Within LAK on r2SCAN geometries, an O atom (bonded to 1 In and 1 Ga at 1.80 to 2.00 Å) in amorphous InGaZnO4 of low density (5.53 g/cm³) (defect-free, quenched sample 6) (remark: such values missed their lab check; a learned potential made the glass) is found to have a NQCC C_Q for ¹⁷O of 4.46 MHz.